{"formula": "rhombohedral Cs3Rb5(SeH)4I4", "sg": "R3m, no. 160", "xc": "r2SCAN+rVV10", "shear modulus [GPa]": 5, "Young's modulus [GPa]": 13}
{"formula": "tetragonal Na4Ag2O", "sg": "I4/mmm, no. 139", "xc": "DFT-r2SCAN", "shear modulus [GPa]": 19, "Young's modulus [GPa]": 48}
{"formula": "Ta3B2", "sg": "P4/mbm", "xc": "DFT-r2SCAN", "shear modulus [GPa]": 199, "Young's modulus [GPa]": 481}
{"formula": "tetragonal MnCuSn4", "sg": "P4/mcc, no. 124", "xc": "DFT-r2SCAN", "shear modulus [GPa]": 24, "Young's modulus [GPa]": 62}
{"formula": "monoclinic barium molybdate(VI)", "sg": "P2_1/c, no. 14", "xc": "r2SCAN+U", "shear modulus [GPa]": 16, "Young's modulus [GPa]": 44}
{"formula": "hexagonal Zr6PtPb2", "sg": "P-62m, no. 189", "xc": "DFT-r2SCAN", "shear modulus [GPa]": 51, "Young's modulus [GPa]": 132}
{"formula": "rhombohedral MgIn4P4Te", "sg": "R3m, no. 160", "xc": "r2SCAN+rVV10", "shear modulus [GPa]": 27, "Young's modulus [GPa]": 71}
{"formula": "orthorhombic AlIr2O6", "sg": "Pnnm, no. 58", "xc": "DFT-r2SCAN", "shear modulus [GPa]": 117, "Young's modulus [GPa]": 306}